Calculated properties

hybrid DFT (HSE06) run on three-coordinated Si defect (2 × Si, 1 × O neighbors) near the interface of Si(001) with a SiO2/Hf0.5Zr0.5O2 stack, SiO2 next to the Si, 0.6 Å below the upper SiO2/Si(001) interface (interface 1), in the Si (remark: one site in one model; one charge is only metastable; this method failed its lab check) finished: (0/-1) charge transition level above the Si VBM = 1.35 eV, depth of the (0/-1) transition level below the Si conduction band edge = -0.23 eV, (0/-1) charge transition level above the a-SiO2 VBM = 5.32 eV, depth of the (0/-1) defect level below the conduction band edge of amorphous SiO2 = 2.15 eV, (0/-1) charge transition level above the a-Hf0.5Zr0.5O2 VBM = 4.46 eV, depth of the (0/-1) defect level below the conduction band edge of amorphous Hf0.5Zr0.5O2 = 0.85 eV
HISS run on N dangling bond (backed by two Si) near the interface of Si2N2O on Si(001), 0.4 Å from interface 1 on the amorphous Si2N2O side (remark: one site in one model; the defect moves or rebonds away from this site; the same calculation in HSE06 missed its lab check) finished: (+1/0) charge transition level above the Si VBM = 0.73 eV
HISS run on interstitial H near the Si(001)/Si3N4 interface, 0.5 Å into the Si from interface 1, bonded to 1 N at charge +1, bonded to 2 Si at charge -1 (remark: one site in one model; one charge is only metastable; the H stays a proton, with its electrons on the stack's own atoms; the same calculation in HSE06 missed its lab check) finished: (+1/0) charge transition level above the Si VBM = 1.82 eV
TASK run on SiO2 on (111) silicon, Si dangling bond (backed by three Si, a centre of the Pb family) near the interface, distance from interface 2 into the Si: 0.9 Å (remark: one site in one model; one charge is only metastable; the same calculation in HSE06 failed its lab check) finished: (+1/0) charge transition level above the Si VBM = -0.24 eV
HISS run on V_O near the HfO2/Si(001) interface, 0.3 Å into the amorphous HfO2 from interface 1, the upper (001) face of Si against HfO2 (remark: one site in one model; one charge is only metastable; the defect moves or rebonds away from this site; a nearby site is lower; a lower structure may be missing; the same calculation in HSE06 missed its lab check) finished: (+2/0) charge transition level above the Si VBM = -0.05 eV
DFT (r2SCAN) run on interstitial H near the Si(001)/Al2O3 interface, 0.2 Å into the Si from interface 2, the lower (001) face of Si against Al2O3, bonded to 1 O at charge +1, bonded to 1 Si at charge -1 (remark: one site in one model; not converged with the cell's size; its depth differs with its charge; the same calculation in HSE06 missed its lab check) finished: (+1/-1) charge transition level above the Si VBM = 0.17 eV
HISS run on dangling bond on a Si atom bound to one O and two other Si atoms in the vicinity of the interface of HfO2-capped nitrided SiO2 on Si(001), 0.4 Å deep in Si, interface 4, bottom Si(001)/SiO2 interface (remark: one site in one model; one charge is only metastable; the same calculation in HSE06 failed its lab check) finished: (0/-1) charge transition level above the Si VBM = 1.45 eV
hybrid DFT (HSE06) run on three-coordinated Si defect (2 × Si, 1 × O neighbors) near the interface of Si(001) with a SiO2/Al2O3 stack, SiO2 next to the Si, 0.6 Å below the upper SiO2/Si(001) interface (interface 1), in the Si (remark: one site in one model; this method failed its lab check) finished: (+1/0) charge transition level above the Si VBM = 0.21 eV, depth of the (+1/0) transition level below the Si conduction band edge = 0.92 eV, (+1/0) charge transition level above the a-SiO2 VBM = 4.02 eV, depth of the (+1/0) defect level below the conduction band edge of amorphous SiO2 = 3.46 eV, (+1/0) charge transition level above the a-Al2O3 VBM = 3.62 eV, depth of the (+1/0) defect level below the conduction band edge of amorphous Al2O3 = 1.82 eV
HISS run on an N vacancy near the interface of Si4O5N2 on Si(001), 0.4 Å into the amorphous Si4O5N2 from interface 1, at a site bonded to 3 Si (remark: one site in one model; the defect moves or rebonds away from this site; the same calculation in HSE06 missed its lab check) finished: (+1/0) charge transition level above the Si VBM = 1.27 eV
hybrid DFT (HSE06) run on a Si dangling bond (backed by three Si) near the interface of ZrO2/SiO2 on Si(001), 0.7 Å into the Si from interface 4, the lower (001) face of Si against SiO2 (remark: one site in one model; one charge is only metastable; this method failed its lab check) finished: (+1/0) charge transition level above the Si VBM = -0.06 eV, depth of the (+1/0) transition level below the Si conduction band edge = 1.19 eV, (+1/0) charge transition level above the a-ZrO2 VBM = 3.23 eV, depth of the (+1/0) defect level below the conduction band edge of amorphous ZrO2 = 1.83 eV, (+1/0) charge transition level above the a-SiO2 VBM = 3.70 eV, depth of the (+1/0) defect level below the conduction band edge of amorphous SiO2 = 3.77 eV